compound & symmetry & system & experiment & theory & remark & result \\
\hline
Si$_{8}$Ge$_{6}$SnC & Cm & - & - & PET-OMAD-S (machine-learned potential) & - & compression modulus 82 GPa \\
trigermanium tetranitride & P31c & - & Ge3N4 (phase not stated): formation enthalpy = -65.3 kJ/mol (298 K) & r2SCAN+D3(BJ) & doubtful: it includes the strain energy of another functional's geometry & ΔE$_{f}$ -0.2 eV atom⁻¹ \\
low quartz (silicon(IV) oxide) & - & (0001) facet, film 9.2 angstroms in thickness & SiO2 (amorphous): ionisation energy = 9.4 eV & optB88-vdW & - & ionization potential (IP) 8.6 eV \\
tetragonal zirconium(IV) oxide & - & (100) facet, film 3.6 angstroms in thickness & - & PBEsol & - & ionization potential (IP) 6.2 eV \\